Simulation summary

SevenNet-l3i5 (machine-learned potential) predicts that Cr₃Rh₁₃ (Amm2) (at 16 gigapascals) has a cell volume per atom of 13.1 Å³/atom.
SOGGA predicts that zinc metagermanate (Amm2) has a cell volume per atom of 14.2 Å³/atom.
PET-OMAD-S (machine-learned potential) gives Cu₄GeSb₃ (Pm3̄m) a cell volume per atom of 18.4 Å³/atom.
PET-OMat-S (machine-learned potential) gives AuHg₂AlSe₄ (I4̄2m) a cell volume per atom of 27.8 Å³/atom.